Computed values

Within r2SCAN+rVV10, octafluorocyclobutane adsorbed on bare bixbyite Y2O3(111) (coverage 0.52 per nm², intact) is found to have a min. d(F–Y), adsorbate F to surface Y of 2.74 angstrom and a largest C-F bond length change, adsorbed minus free molecule of 0.021 angstrom.